DFT results

PBEsol on rescaled r2SCAN geometries gives a freestanding [110]-oriented nanowire, 1.04 nm in diameter, of gold (Fm-3m) (14 atoms/cell, 300 K, I ∥ wire axis) (remark: not checked against measurements) a ballistic conductance (Fermi level shifted by -0.2 eV) of 10.2 G₀, a ballistic conductance (Fermi level shifted by -0.1 eV) of 11.0 G₀, a ballistic conductance (Fermi level shifted by +0.1 eV) of 11.5 G₀ and a ballistic conductance (Fermi level shifted by +0.2 eV) of 11.6 G₀. ωB97M-V//r2SCAN+rVV10 predicts that the reaction O-H* + Hf(MeCp)2Me2 → O-Hf(MeCp)2Me* + CH4 (Hf(MeCp)2Me2 = dimethylbis(methylcyclopentadienyl)hafnium) on amorphous HfO2 with 6.7 OH/nm² (slab cell with a surface area of 1.19 nm²) (remark: r2SCAN+rVV10 missed its lab check on barriers; a higher saddle may lie on the way; an approximate top, which may be no true saddle; crowded by its periodic images; one patch of a glass that a learned potential made) has an activation barrier (from the adsorbed state) of 1.12 eV. DLPNO-CCSD(T)/CBS//B3LYP-D4 plus ωB97M-V/SMD solvation predicts that Ge-Si bond breaking by HF(aq) in SiGe modeled as a GeH2(SiH3)-SiH3 cluster (reactants plus 3 explicit H2O, etchant conc. 1 M, direct non-adduct route) (remark: this method missed its lab check; ωB97M-V's barriers for Ge and SiGe are far above those from measured etch rates) has a Gibbs energy barrier at 25 °C (largest rise from the reactants or any minimum reached first) of 192.5 kJ/mol and a log10 of the Eyring rate per bond in s⁻¹ (25 °C, 1 mol/L of etchant) of -20.9. transition-state theory with Eckart tunneling on PBE0-D3(BJ)//ωB97X-D3(BJ) predicts that gas-phase ligand exchange between TiI4 and Zn(C2H5)2 to form Ti(C2H5)I3 and Zn(C2H5)I (remark: not checked against measurements; part of the path wasn't followed, so the barrier may be higher; overstated, as the saddle lies below the reactants) has a log10 of the rate constant in cm³ molecule⁻¹ s⁻¹ (100 °C, high-pressure limit) of -14.2, a log10 of the rate constant in cm³ molecule⁻¹ s⁻¹ (200 °C, high-pressure limit) of -14.4, a log10 of the rate constant in cm³ molecule⁻¹ s⁻¹ (300 °C, high-pressure limit) of -14.6 and a log10 of the rate constant in cm³ molecule⁻¹ s⁻¹ (400 °C, high-pressure limit) of -14.6. RPBE predicts that S substituting for Si at the coincidence interface of tetragonal WSi2(110) with Si-terminated 3C-SiC(111) (A = 0.71 nm² per solute, coincidence lattice of 4:9 surface meshes, azimuthal rotation 0.2°, SiC strained by -1.7% and -2.5%) (remark: the same calculation in r2SCAN missed its lab check; an idealized interface, with no sites tried inside the SiC; includes a transfer of charge that parted faces wouldn't have) has a Rice-Wang change in the work of separation per solute atom (negative if embrittling) (solute on the SiC fracture surface) of -1.29 eV. ωB97M-V//ωB97X-D3(BJ) gives gaseous TaF5(OH2) (name: aquapentafluorotantalum) (remark: not checked against measurements; probably too low, as the hole spreads too widely) a vertical ionization energy of 14.11 eV. r2SCAN ΔSCF gives an In atom (neighbours O at 2.04, 2.09, 2.16, 2.21, 2.38 and 2.43 Å; nearest metal Ga at 3.07 Å) in amorphous InGaZnO4 of low density (5.24 g/cm³) (defect-free, quenched sample 7) (remark: not checked against measurements; a learned potential made the glass) a core-level In 3d binding-energy shift (relative to its element's mean in the defect-free film) of -0.15 eV. CCSD(T)//PBE0-D3(BJ) predicts that the gas-phase reaction As(SiMe3)Cl2 → AsCl2 + SiMe3 has a bond dissociation enthalpy at 298 K of 267.9 kJ/mol.